crystal; space group; method; E_mix (ref. La2Ni2O5 and Y2Ni2O5, both P42/m) [meV atom⁻¹]
LaYNi2O5; Pm; r2SCAN+rVV10; 13.05